First-principles data

Crystal, Symmetry, Case, Functional, Remark, Result
Fe, Fm-3m, "(001) surface, 3.4 Å film", vdW-DF-C09, -, density of states within about 0.2 eV of the Fermi level 0.865 states/eV per atom; spin polarisation near the Fermi level -40.44 %
Mn3N, P-6m2, "(11-20) surface, 6.4 Å film", r²SCAN, doubtful, density of states within about 0.2 eV of the Fermi level 0.541 states/eV per atom; spin polarisation near the Fermi level 33.20 %; largest spin moment on one atom 4.052 μB